With MACE-MPA-0 (machine-learned potential), we obtain for Pb<sub>2</sub>TiTaO<sub>6</sub> in P4/mmm (remark: without LO-TO splitting) a highest-frequency Γ mode without LO–TO splitting of 541 cm^-1.
Calculations on ordered ZnScAl<sub>0.5</sub>Ga<sub>0.5</sub>O<sub>4</sub> in Pm with PBEsol yield a computed minimum direct band gap of 2.736 eV.
Calculations on GaB<sub>3</sub>N<sub>3</sub>P in Pmm2 with GLLB-SC yield a computed minimum direct band gap of 2.753 eV.
Calculations on Ca<sub>2</sub>TiRuO<sub>6</sub> in I4/m with r2SCAN yield a D(E<sub>F</sub>) of 0.254 states/eV per atom, a spin polarisation near the Fermi level of -100 % and a maximum atom-resolved spin moment of 1.130 μB.
Calculations on boron nitride in F-43m (biaxially strained by +2% in the (001) plane) with CHGNet 0.3.0 (machine-learned potential) yield a strain energy E<sub>s</sub> of 7.029 meV atom⁻¹ and an average of the two in-plane principal stresses (tension taken as positive) of 9.240 GPa.
Calculations on MoWN2 in P3m1 with r2SCAN yield a mean atomic volume of 10 Å3/atom.
Calculations on CSi3 in P-4m2 (+1.5% shear strain between [100] and [001]) with PBE yield a N(E) within ~0.2 eV of E<sub>F</sub> of 0.113 states/eV per atom, a strain energy E<sub>s</sub> of 1.155 meV atom⁻¹ and a shear stress of 1.627 GPa.
With PBEsol, we obtain for YIn2Cu3O6 in C2/m a lattice parameter a of 5.852 Å, a b of 10.13 Å, a lattice constant c of 6.064 Å, a ρ of 5.905 g/cm³, a mean nearest-neighbour (NN) spacing of 1.917 Å and a lattice parameter β (conventional cell) of 108.8 deg.
Calculations on ordered Ga<sub>0.75</sub>In<sub>0.125</sub>Al<sub>0.125</sub>N in P-42m (biaxially strained by +1% in the (001) plane) with PBE+D4 yield a strain energy E<sub>s</sub> of 1.761 meV atom⁻¹ and an average of the two in-plane principal stresses (tension taken as positive) of 2.292 GPa.
With PET-OMat-S (machine-learned potential), we obtain for SiNbAlC in P-3m1 a c<sub>44</sub> of 4.22 GPa and a Poisson's ratio ν<sub>H</sub> in the Hill approximation of 0.392.
Calculations on Ni<sub>2</sub>AgGe in Fm-3m with PBEsol yield a K<sub>0</sub> of 175 GPa.
Calculations on a freestanding sheet of InSbTe<sub>2</sub>Se with r2SCAN yield a computed energy band gap of 0.5 eV.